We ran r²SCAN+rVV10//rev-vdW-DF2 on the reaction CH2CNHC* → CH2CNC* + H* on Co/Si-terminated CoSi(100) (remark: the same calculation in rev-vdW-DF2 missed its lab check; the slab's lower magnetic state isn't used) and found that its energy barrier for the surface reaction from the adsorbed initial state is 1.51 eV. We ran DFT-r2SCAN on fcc Cu(111) with 4.5 O atoms per nm², deposited at random and annealed (mean of 2 samples, 89 Å² surface cell) (remark: not checked against measurements) and found that its share of surface-reflected electrons that conserve k∥ is 0.19 and its interband reflection fraction for electrons is 0.00.